1. OH⁻ formation from GeCl2(OH) by gas-phase DEA with loss of neutral GeCl2: B2GP-PLYP-D3(BJ)//ωB97X-D3(BJ) (remark: not checked against measurements) thermochemical threshold energy at 0 K 0.47 eV
2. gas-phase dissociative electron attachment e⁻ + Nb(OMe)3 → Nb(OMe)2⁻ + OCH3: ωB97M-V//ωB97X-D3(BJ) (remark: not checked against measurements) thermochemical threshold energy at 0 K 3.59 eV
3. gas-phase formation of the bare Ga⁺ ion via e⁻ + Ga(OH) → Ga⁺ + OH + 2e⁻: r2SCAN-D4//ωB97X-D3(BJ) (remark: not checked against measurements) thermochemical threshold energy at 0 K 10.78 eV
4. gas-phase dissociative electron attachment e⁻ + In(dmp) → In⁻ + dmp, dmp: 3-dimethylaminopropyl: B2GP-PLYP-D3(BJ)//ωB97X-D3(BJ) (remark: not checked against measurements; an atom's spin-orbit lowering may be too small) thermochemical threshold energy at 0 K 2.30 eV